- CaTi3N4 [R-3m]: DFT-PBEsol magnetization M 0.00 μ_B/atom
- Ag₂Be₁₇S₁₈ [P4̄m2]: hybrid DFT (HSE06) volume 14.6 Å³/atom
- CdTe4 [P42/m]: r2SCAN+rVV10 density 5.57 g/cc, cohesive energy of the solid 2.29 eV per atom
- Cu₆AgAu₆ [I4/mmm]: DFT (r2SCAN) E_form -0.05 eV per atom
- BeSiO₃ [Aem2]: DD-RSH-CAM theoretical E_g 10.34 eV
- (100)-oriented SrCu₄Sn₂ surface [I4/mcm]: DFT (r2SCAN) workfunction 2.97 eV
- Ti₄Sn₅O₁₈ [P321]: DFT (r2SCAN) shear modulus 96 GPa, elastic modulus 249 GPa
- CoSc₆AlO₁₂ [R3̄], temperature: 300: Boltzmann equation in r2SCAN avg. lattice thermal conductivity (LTC) at 300 K with the r2SCAN meta-GGA 18.3 W/mK, minimum over directions of the lattice thermal conductivity κ_l at 300 K from r2SCAN Boltzmann transport 16.40 W/mK, ratio of κ_L in the most conductive direction to that in the least conductive at 300 K (Boltzmann transport, r²SCAN) 1.17, average frequency-normalised phonon linewidth at 300 K (Boltzmann transport, r2SCAN) 0.96 %, relative coherence contribution to the lattice thermal conductivity at 300 K (BTE, r2SCAN) 3.82 %
- NiAs-type MgTe [P63/mmc], (10-11) surface: DFT (r2SCAN) surface energy 0.44 J m⁻²
- Zn3GeAs2Se2 [P-4m2]: r2SCAN+rVV10 density 5.35 g/cc, energy above the convex hull of competing phases 19 meV per atom, cohesive energy of the solid 3.08 eV per atom
- α-magnesium bismuthide [P3̄m1]: HSE06 with spin-orbit coupling HSE06+SOC band gap 0.00 eV, signed inversion gap at the HSE06 level (positive if normal, negative if inverted) -0.17 eV
- (110)-oriented Sr₈As₅Br surface [I4̄]: r2SCAN+rVV10 surface energy 0.74 J m⁻²
- CuCo₃O₆ [C2/m], double counting: following, bands: r2scan, kelvin: 600: r2SCAN+DMFT at 600 K resistivity change with the assumed scattering rate scaled by 0.1 31 %, electronic thermal conductivity κ_e in the paramagnetic state at 600 K from DMFT 1.2 W/mK
- KInSb₃P [Pnma]: DFT (r2SCAN) volume 32.4 Å³/atom
- ZrSn₃O₈ [Immm], temperature: 300: Boltzmann equation in r2SCAN direction-averaged lattice contribution to the thermal conductivity at 300 K from Boltzmann transport theory at the r2SCAN level 28.22 W/mK, minimum over directions of the lattice thermal conductivity κ_l at 300 K from r2SCAN Boltzmann transport 25.43 W/mK, ratio of κ_L in the most conductive direction to that in the least conductive at 300 K (Boltzmann transport, r²SCAN) 1.32, average frequency-normalised phonon linewidth at 300 K (Boltzmann transport, r2SCAN) 1.00 %, relative coherence contribution to the lattice thermal conductivity at 300 K (BTE, r2SCAN) 1.00 %
- Cs₃YSb₂ [Ibam], temperature: 300: DFT (r2SCAN) κ_L,c(300 K) from DFT (r2SCAN) + phonon BTE 0.67 W/mK